Simulation summary

rutile-type zirconia, neutral vacancy on the O sublattice, O-rich case, periodic cell with 24 atoms; DFT (r2SCAN); formation energy E<sub>f</sub> 7.26 eV
Ag<sub>6</sub>LaBa<sub>2</sub>, (10-10) film, approximately 7 Å in thickness, {11-20}-oriented in the parent hexagonal frame, cadmium in place of the outermost silver; WC (remark: doubtful); density of states N(E) averaged over approximately E<sub>F</sub> ± 0.2 eV 0.939 states/eV per atom
BiRuSb (P2<sub>1</sub>/c, #14); HSE12s (remark: doubtful); theoretical minimum direct band gap 0.625 eV
AlGaIrCa (R3m, #160), (11-20) slab, 17.1 Å thin film; DFT (LDA); theoretical energy gap 0.00 eV
TaS<sub>2</sub>H (R3m, #160), P substituting for S (site 1 of 2), substitution level 1/14; HSE06+D3(BJ); theoretical largest eigenvalue gap in the neighborhood of the Fermi level 1.776 eV; theoretical energy separation between the highest filled and lowest empty states 0.428 eV; cell spin magnetic moment 1 μ_B; largest local magnetic moment (spin contribution) 0.292 μ_B
GaAlCuAgSe<sub>4</sub> (Pm, #6); DFT (r2SCAN); V/N 23.2 Å³/atom
W<sub>2</sub>InScO<sub>8</sub> (P-3m1, #164), Mo substituting for W, dopant: Mo, 25%; DFT (LDA); theoretical largest eigenvalue gap in the neighborhood of the Fermi level 2.660 eV; theoretical energy separation between the highest filled and lowest empty states 2.660 eV
λ-manganese dioxide, (001) slab, 8.0 Å thin film; N12-SX (remark: not the ground state); largest local magnetic moment (spin contribution) 2.690 μ_B
Pd3CuAgSb (Pm); DFT (r2SCAN) (remark: doubtful: it includes the strain energy of another functional's geometry); ΔE<sub>mix</sub> vs. Cmmm Pd<sub>3</sub>Ag<sub>2</sub>Sb and Cmmm Pd<sub>3</sub>Cu<sub>2</sub>Sb 16.63 meV per atom
CsBC<sub>2</sub>F<sub>8</sub> (P2<sub>1</sub>/m, #11), (010) slab, 7.5 Å thin film; hybrid DFT (HSE06); average nearest-neighbor distance ⟨d<sub>NN</sub>⟩ 1.507 angstrom; geometric slab thickness excluding atomic radii 6.672 angstrom; smallest interatomic separation 1.348 angstrom
CeCr2CSi2 (P4/mmm), neutral Cr-on-Si antisite, 24-atom cell; HSE03; density of states N(E) averaged over approximately E<sub>F</sub> ± 0.4 eV 0.696 states/eV per atom
tetragonal spinel nickel chromite, In substituting for Ni, substitution level 1/4; BEEF-vdW; density of states N(E) averaged over approximately E<sub>F</sub> ± 0.4 eV 0.546 states/eV per atom; spin polarisation in the vicinity of the Fermi level -9.84 %; cell spin magnetic moment 27.39 μ_B; largest local magnetic moment (spin contribution) 2.816 μ_B
BaSb2P (C2/m), neutral Sb-on-P antisite, 32-atom cell, from the pure elements; hybrid DFT (HSE06) (remark: doubtful: it includes the strain energy of another functional's geometry); formation energy E<sub>f</sub> 0.05 eV
SnMnF<sub>6</sub> (P-1, #2), Cu substituting for Mn, substitution level 1/4; LDA+U; cell spin magnetic moment 4 μ_B; largest local magnetic moment (spin contribution) 4.665 μ_B
CaNi4Ge6 (I-42m); MACE-MPA-0 (machine-learned potential); minimum optical phonon frequency ω<sub>min</sub> at the Γ point (imaginary modes negative) 61.86 cm⁻¹
Pd<sub>12</sub>Ti<sub>3</sub>Zr (P-3m1, #164); HISS; V/N 14.9 Å³/atom